DFT results

GGA-PBEsol gives the band of the bend of OH bonded to two Hf (the 2nd highest in wavenumber of 4 such; one mode per cell) at the reacting site after the step O-H* + HfCl4 → O-HfCl3* + HCl on hydroxylated m-HfO₂(001) with 7.6 bridging OH/nm² (slab model with a cell area of 1.1 nm²) (remark: not checked against measurements; the product may have lower forms; rough, from few k-points) an IR intensity per cell summed over both in-plane directions of 200 km/mol.
r2SCAN+rVV10 predicts that the band of the scissor of NH2 bonded to Si (4 modes per cell) at the reacting site after the step N-H* + SiMe3(NMe2) → N-SiMe3* + HNMe2 on amorphous Si₃N₄ with surface NH₂ (4.3 nm⁻²) and NH (4.3 nm⁻²) (slab model with a cell area of 1.2 nm²) (remark: not checked against measurements; one small patch, and a learned potential made the glass; the product may have lower forms) has an IR intensity per cell with the field normal to the surface of 71 km/mol.
GGA-PBEsol gives the band of the bend of OH bonded to Ga (the higher in wavenumber of 2 such; one mode per cell) at the reacting site before the step O-H* + SiMe3(NMe2) → O-SiMe3* + HNMe2 on amorphous InGaZnO₄ with 6.9 OH/nm² (slab model with a cell area of 1.2 nm²) (remark: not checked against measurements; one small patch, and a learned potential made the glass; rough, from few k-points) an IR intensity per cell summed over both in-plane directions of 94 km/mol.
r2SCAN+rVV10 predicts that the band of the Y-O stretch of OH bonded to Y (one mode per cell) at the reacting site before the step Y-O-H* + HfCl4 → Y-O-HfCl3* + HCl (earlier: YCp3 binds at O-H and loses Cp as CpH, then H2O replaces the grafted group's Cp with OH, releasing CpH (twice)) on low-cristobalite SiO₂(101) (single-silanol coverage: 4.9 nm⁻²) (slab model with a cell area of 1.6 nm²) (remark: not checked against measurements; one OH had gained or lost an atom beforehand, which the equation doesn't show; noisy force constants; less sure, as it couples to atoms that were held) has an IR intensity per cell with the field normal to the surface of 130 km/mol.
r2SCAN+rVV10 gives the band of the rock of CH3 bonded to C (mixed with the C-C stretch of CH3 bonded to C; 2 modes per cell) at the reacting site after the step O-H* + Ru(EtCp)2 → O-Ru(EtCp)* + EtCpH on hydroxylated α-Al2O3(0001), with 15.3 bridging OH per nm² (1.4 nm² cell) (remark: not checked against measurements; the product may have lower forms) an IR intensity per cell with the field normal to the surface of 0.4 km/mol.
GGA-PBEsol predicts that the band of the C-C stretch of CH bonded to two C (mixed with the bend of CH bonded to two C; bend of CH bonded to two C and two Co; the 3rd highest in wavenumber of 4 such; one mode per cell) at the reacting site after the step aniline → NHPh* + H* (aniline dissociates at a bond to H) on bare Co(0001) surface (slab model with a cell area of 0.8 nm²) (remark: not checked against measurements; the product may have lower forms) has an IR intensity per cell with the field normal to the surface of 0.0 km/mol.
GGA-PBEsol gives the band of the bend of SiH bonded to three Si (2 modes per cell) at the reacting site after the step Si-H* + MoO2Cl2 → Si-MoO2Cl* + HCl on Si(100)-(2×1)-H phase with all dimers doubly occupied as H–Si–Si–H (slab model with a cell area of 1.2 nm²) (remark: not checked against measurements; another conformer than in r2SCAN+rVV10; the product may have lower forms) an IR intensity per cell with the field normal to the surface of 0.2 km/mol.
rev-vdW-DF2 gives the band of the antisymmetric C-H stretch of CH3 bonded to Al (2 modes per cell) at the reacting site after the step AlHMe2 → AlMe2* + H* on bare Mo(110) surface (slab model with a cell area of 1.1 nm²) (remark: not checked against measurements; the product may have lower forms) an IR intensity per cell with the field normal to the surface of 0.9 km/mol.